[PBEsol ΔSCF on r2SCAN+rVV10 geometries] bare C54-TiSi2(001), surface Ti atom (bonded to 8 Si, and to F of the adsorbate; 0.1 Å above the adsorbate-free surface's top heavy atom; one of 3 alike) beside reacted ClF3 (split into Cl (on Ti) and 3 × F (on Ti)), coverage 0.64 per nm² (remark: its lab check passed, but had no case like this; the thin slab distorts; the surface is metastable, as it has a lower form; its calibration, in a metal, may not carry over; other products may be lower): binding energy E_b of the titanium 2p3/2 level with respect to the Fermi energy after calibration to one experimental line = 454.47 eV
[rev-vdW-DF2//r2SCAN+rVV10] hydroxylated α-phase Al2O3(0001) with 15.3 bridging OH per nm², after replacing 0.7 OH per nm² with Cl, reaction OH(surface) + 1/2 Cl2(g) → Cl(surface) + 1/2 O2(g) + 1/2 H2(g), lateral cell area of 1.37 nm² (remark: not checked against measurements): mean reaction energy between zero coverage and this coverage = 1.88 eV
[rev-vdW-DF2] unmodified HfO2(-111) in the monoclinic phase, ordered monolayer of the phosphonic acid C12H11O3P (R-PO(OH)2 → RPO3H* + H*, R = biphenyl-4-yl, H* on a surface anion), 2-molecule cell, 4.58 molecules/nm² (remark: this kind of calculation missed its lab check; a proton has passed between the heads, so the equation gives their average form): adlayer thickness from the outermost atom of the uncoated surface to that of the adsorbates, disregarding hydrogen = 10.1 Å
[r2SCAN molecular dynamics] Si(100)-(2×1), with one H on each dimer atom, then modified (H replaced by Cl: 3.4 per nm²), recoil ejection of SiCl from the surface, kick along the outward normal to the group SiCl as a whole, which has 3 Si-Si bonds to the surface and whose Si lies 1.96 Å below the highest atom, 1.18 nm² cell at 0 K, one trajectory after a recoil of 10.13 eV: maximum restoring force on SiCl = 4.95 eV/Å, increase in SiCl height at maximum force F_max = 1.18 Å, emission angle θ with respect to the surface normal as the SiCl comes clear = 22 deg, translational kinetic energy of SiCl parallel to the surface at the moment of escape = 0.13 eV, kinetic energy of the SiCl group about its centre of mass as it comes free = 0.30 eV, E_k(slab) when the SiCl gets clear of the surface = 1.14 eV
[binary-encounter-Bethe (BEB) theory on Hartree-Fock orbitals with an ωB97M-V threshold] gaseous PCl4, name: phosphorus tetrachloride (remark: not checked against measurements): total electron ionization cross section at 70 eV = 14.8 Å², total electron ionization cross section at 100 eV = 14.2 Å², total electron ionization cross section at 200 eV = 11.0 Å², total electron ionization cross section at 500 eV = 6.32 Å², total electron ionization cross section at 1000 eV = 3.79 Å²
[detailed balance with unit sticking on rev-vdW-DF2] Si2Cl6 on Si-terminated NiSi2(111) (remark: this method missed its lab check on binding energies): base-10 logarithm of the desorption rate constant in s⁻¹ at 200 °C = 12.4, base-10 logarithm of the desorption rate constant in s⁻¹ at 300 °C = 13.1, base-10 logarithm of the desorption rate constant in s⁻¹ at 400 °C = 13.6
[r2SCAN] amorphous phase of In-Ga-Zn-O with 1:3:2 cation stoichiometry, O atom (bonded to 1 In and 3 Zn; 3.30 Å from the defect) at an O vacancy (charge +2; the missing O was bonded to 1 In, 1 Ga and 1 Zn; nearest metals Zn at 2.4 Å, In at 2.9 Å, Ga at 3.2 Å, Ga at 3.3 Å and Ga at 3.4 Å) (remark: not checked against measurements; a learned potential made the glass; without the cell's charged background, about 0.2 eV higher per unit of positive charge; with the core hole its sign may differ): initial-state ΔBE(O 1s) vs. the O mean in the defect-free film = 0.23 eV, initial-state O 1s core-level binding energy shift relative to the same atom in the defect-free structure = 0.31 eV
[a collision-limit estimate on ωB97M-V//PBE0-D3(BJ)] gas-phase reaction CuCl(NH3) → CuCl + NH3 (remark: not checked against measurements): log10 of an upper bound on the high-pressure rate constant in s⁻¹ at 200 °C = -1.2, log10 of an upper bound on the high-pressure rate constant in s⁻¹ at 300 °C = 2.0, log10 of an upper bound on the high-pressure rate constant in s⁻¹ at 400 °C = 4.2
[rev-vdW-DF2] CHCO adsorbed on Rh(111) precovered with 6.0 CH3C per nm², 1.01 nm² cell (remark: this method missed its lab check on clean surfaces): formation energy referenced to gas-phase CH4, H2O and H2 = 2.43 eV, ΔE_ads relative to the clean surface (positive = weaker adsorption) = 0.00 eV
[HSE06] 4H-silicon carbide, gallium substituting for silicon (Ga_Si), 4H polytype, charge 0, spin 1/2, on the hexagonal site of Si, about C1 symmetry, nucleus: Si with 4 C at 1.87 to 1.90 Å, 4.86 Å from the atom with the most spin: spin-up minus spin-down electron count in the atom's Voronoi cell = 0.010 electrons, atomic s spin population ρ_s (PAW sphere) = -0.002 electrons, net p-electron spin within the atom's projector augmented-wave sphere = 0.005 electrons, d-orbital spin population in the atom's PAW sphere = 0.007 electrons
[HSE06] Hf_In point defect close to the interface of amorphous HfO2 on amorphous In2O3, a-In2O3 side of interface 1, d = 3.0 Å (remark: one site in one model; the glass itself may hold the carrier; includes a wider rearrangement of the stack; this method missed its lab check): (+3/+1) charge transition level above the VBM of amorphous In2O3 = 1.07 eV
[PBEsol] Ca-doped polar orthorhombic HfO2 (Pca2₁) with Ca on 6.25% of cation sites and charge-compensating vacancies on 3.12% of O sites, (111) film with ε_xx = ε_yy = -2% in the film plane, one quasirandom Hf30Ca2O62 supercell, monodomain, index 1 for the long axis, index 3 for the polarization direction relative to fluorite (remark: not checked against measurements): effective piezoelectric coefficient d33,f of a clamped film along the film normal = -3.84 pm/V